SrPt4In [F-43m] | HISS+SOC | density of states within about 0.2 eV of the Fermi level 0.294 states/eV per atom
LiZrCu4 [F-43m], +1.5% shear strain between [110] and [001] | MS-PBEl | density of states within about 0.2 eV of the Fermi level 0.567 states/eV per atom
LaScP2 [P4/mmm] | DFT-HSE06 | density of states within about 0.2 eV of the Fermi level 0.051 states/eV per atom | shear modulus (Hill average) 55.43 GPa | Young's modulus (Hill average) 136.2 GPa | elastic constant C11 153.8 GPa | elastic constant C12 67.53 GPa | elastic constant C13 29.64 GPa
NbRu2In [Fm-3m] | DFT-PBEsol | density of states within about 0.2 eV of the Fermi level 0.104 states/eV per atom | Drude plasma energy (mean over directions) 1.591 eV | resistivity times mean free path, ρλ (mean over directions) 89.10 10⁻¹⁶ Ω m²
L10 NiFe, +1.5% biaxial strain in the (110) plane | DFT (LDA) | density of states within about 0.2 eV of the Fermi level 0.832 states/eV per atom | spin polarisation near the Fermi level -1.92 % | largest spin moment on one atom 2.268 μB | energy relative to the unstrained cell 3.826 meV/atom | mean in-plane stress, positive in tension 3.744 GPa [experiment: unstrained Fe0.5Ni0.5 (alloy, Fm-3m): ordered moment 2.54 μB (single crystal, for Fe, 300 K, disordered, neutron scattering)]
Ta8Cu [I4/mmm] | r2SCAN+D3(BJ)-ATM+SOC | density of states within about 0.2 eV of the Fermi level 0.877 states/eV per atom
BaZn2AgGe [I4mm] | DFT-r2SCAN | density of states within about 0.2 eV of the Fermi level 0.368 states/eV per atom | Drude plasma energy (mean over directions) 4.811 eV | Drude plasma energy (in the basal plane) 4.732 eV | Drude plasma energy (along c) 4.966 eV | resistivity times mean free path, ρλ (mean over directions) 16.12 10⁻¹⁶ Ω m² | resistivity times mean free path, ρλ (in the basal plane) 15.41 10⁻¹⁶ Ω m²
PbSn [R-3m] | DFT-HSE06 | density of states within about 0.2 eV of the Fermi level 0.130 states/eV per atom
Nb6VPt [Pm-3] | DFT (LDA) | density of states within about 0.2 eV of the Fermi level 1.362 states/eV per atom
Lu2SbTe [P4/mmm] | OFR2 | density of states within about 0.2 eV of the Fermi level 0.354 states/eV per atom | mean Fermi velocity 7.506 10⁵ m/s
Al2NP [P-4m2], -2.4% uniaxial strain along [100] | DFT-PBEsol (remark: doubtful: the average over energy may be far from the value at the Fermi level itself, and can even change the other way) | density of states within about 0.2 eV of the Fermi level 0.129 states/eV per atom
SrAuSi [P-6m2] | DFT-PBEsol | density of states within about 0.2 eV of the Fermi level 0.534 states/eV per atom | mean Fermi velocity 5.546 10⁵ m/s | shear modulus (Hill average) 31.00 GPa | Young's modulus (Hill average) 80.71 GPa | elastic constant C11 136.8 GPa | elastic constant C12 67.87 GPa
Y2SiS [P4/mmm] | r2SCAN+SOC | density of states within about 0.2 eV of the Fermi level 0.166 states/eV per atom | mean Fermi velocity 5.981 10⁵ m/s
MgScPtRh [F-43m] | r2SCAN-L (remark: doubtful: the average over energy may be far from the value at the Fermi level itself, and can even change the other way) | density of states within about 0.2 eV of the Fermi level 0.496 states/eV per atom
Zr3SSeTe4 [P3m1], +2% biaxial strain in the (0001) plane | DFT (LDA) | density of states within about 0.2 eV of the Fermi level 0.266 states/eV per atom | energy relative to the unstrained cell 6.637 meV/atom | mean in-plane stress, positive in tension 1.972 GPa
LaSnN [P4/nmm] | MS2 | density of states within about 0.2 eV of the Fermi level 0.857 states/eV per atom
ZnGa2 [Fm-3m] | DFT-r2SCAN (remark: doubtful) | density of states within about 0.2 eV of the Fermi level 0.322 states/eV per atom | mean Fermi velocity 13.38 10⁵ m/s
LiCo2Si [Fm-3m] | AM05 | density of states within about 0.2 eV of the Fermi level 0.607 states/eV per atom | mean Fermi velocity 3.699 10⁵ m/s
Zr2InAl [P4/mmm] | DFT-HSE06 | density of states within about 0.2 eV of the Fermi level 0.506 states/eV per atom | mean Fermi velocity 5.231 10⁵ m/s | shear modulus (Hill average) 60.92 GPa | Young's modulus (Hill average) 153.2 GPa | elastic constant C11 188.4 GPa | elastic constant C12 65.79 GPa
CdRhNiTl [F-43m] | HISS | density of states within about 0.2 eV of the Fermi level 0.447 states/eV per atom | mean Fermi velocity 6.197 10⁵ m/s | elastic constant C11 106.8 GPa | elastic constant C12 164.5 GPa | elastic constant C44 71.75 GPa
CuAu2Zn [P4/mmm] | DFT-PBEsol | density of states within about 0.2 eV of the Fermi level 0.306 states/eV per atom | shear modulus (Hill average) 30.77 GPa | Young's modulus (Hill average) 86.69 GPa | elastic constant C11 204.6 GPa | elastic constant C12 121.6 GPa | elastic constant C13 151.4 GPa
Co2PdSn4 [R-3m] | DFT-r2SCAN | density of states within about 0.2 eV of the Fermi level 0.567 states/eV per atom
Mn3Ir [Pm-3m] | r2SCAN+SOC | density of states within about 0.2 eV of the Fermi level 0.903 states/eV per atom | largest spin moment on one atom 3.940 μB | largest orbital moment on one atom, in size 0.031 μB [experiment: ordered moment 2.6 μB (L12 (AuCu3 type), for Mn)]
Al4RhNi [I4/mmm], on the lattice of Mg4RhNi | DFT-HSE06 | density of states within about 0.2 eV of the Fermi level 0.363 states/eV per atom